Crystal	Symmetry	measured	Method	Remark	Result
NaTlCeS3	P2_1/m, monoclinic	-	r2SCAN+rVV10	-	electron effective mass along the b axis 32 m₀
C12H20N12Na2NiO18	P-1, triclinic	-	r2SCAN+rVV10	-	energy separation between the two highest valence bands 0.20 eV
Cs3Ba2NpS6	C2/m, monoclinic	-	r2SCAN+rVV10	-	separation of the two highest valence bands in the VBM spin channel 0.21 eV
In4Se3S	Pmn21	-	r2SCAN+rVV10 shifted to the HSE06 gap	-	long-wavelength limit of the optical refractive index n∞ 2.67; ε∞ 7.12; index of refraction n for 589 nm light 3.25; long-wavelength Δn 0.128; birefringence Δn at 589 nm 0.612; photon energy at which the direct absorption coefficient reaches 1 μm⁻¹ 1.94 eV
CaYFe2O6	Pmn2_1, orthorhombic	-	r2SCAN+U	-	closest Fe–O contact distance 1.93 Å; closest Y–O contact distance 2.28 Å; closest Ca–O contact distance 2.31 Å
SnTe2	P2_1/m, monoclinic	-	r2SCAN+rVV10	metallic, and in good metals electrons carry most of the heat	Pugh's ratio B/G 1.62; longitudinal acoustic velocity 2.65 km s⁻¹; S-wave velocity VS 1.54 km s⁻¹; average sound velocity 1.71 km s⁻¹; Debye temperature (ΘD) 160 K; theoretical minimum κL 0.32 W/m-K
Sc3Zr3TaN8	R-3m, rhombohedral	-	r²SCAN	-	worst-axis ρ0λ 18.6 ×10⁻¹⁶ Ω m²
CaPd5Si	P4/mmm, tetragonal	-	r²SCAN	-	DOS at the Fermi level 0.23 per eV per atom
Rb3ZnBr5	Pnma, orthorhombic	Rb3ZnBr5 (phase not stated): refractive index 1.656 (at 589 nm)	r2SCAN+rVV10 shifted to the HSE06 gap	-	long-wavelength limit of the optical refractive index n∞ 1.71; ε∞ 2.93; index of refraction n for 589 nm light 1.74; long-wavelength Δn 0.017; birefringence Δn at 589 nm 0.017; νd 36
TiH2Cl3	P6_3/mmc, hexagonal	-	r2SCAN+U+rVV10	-	mass per unit volume 2.10 g/cm3
Cu2Al3	P-3m1	-	r²SCAN	-	bare Drude plasma energy 6.19 eV; lowest of the three principal unscreened plasma energies 5.80 eV; ħω of the lowest plasmon 16.37 eV; solar energy absorption of an opaque layer 37 %; T_vis of a 10 nm film 16 %; hyperbolic spectral bandwidth Δ(ħω) 0.00 eV
SrAg7Zn5	Imm2, orthorhombic	-	r²SCAN	-	worst-axis ρ0λ 13.8 ×10⁻¹⁶ Ω m²
CaMn4Al8	I4/mmm	-	r²SCAN	-	rigidity modulus 68.4 GPa; modulus of elasticity in tension 160 GPa; Poisson's ratio σ 0.17; mass per unit volume 3.81 g/cm3; bulk modulus under hydrostatic loading 81.4 GPa; universal elastic anisotropy (AU) 0.16
Ca2PdAu3Zn4	P-4m2, tetragonal	-	r²SCAN	-	reflectance at 450 nm 64 %; reflectance at 550 nm 71 %; reflectance at 633 nm 71 %; reflectance at 650 nm 72 %
Y6Te3Se2S	C2/m	-	r2SCAN+rVV10	-	theoretical band gap 0.00 eV
ErMn2	P6_3/mmc, hexagonal	-	r²SCAN	metallic, and in good metals electrons carry most of the heat	Pugh's ratio B/G 1.29; longitudinal acoustic velocity 3.85 km s⁻¹; S-wave velocity VS 2.38 km s⁻¹; average sound velocity 2.63 km s⁻¹; Debye temperature (ΘD) 291 K; theoretical minimum κL 0.66 W/m-K